{"compound": "B2AlP2As(11-20) slab", "space_group": "No. 156", "system": "3.5 Å film", "method": "HSE06", "E_vac − E_CBM [eV]": 3.8}
{"compound": "YZnAsO(100) slab", "space_group": "No. 129", "system": "5.9 Å film", "method": "HSE06@PBE", "E_vac − E_CBM [eV]": 3.0}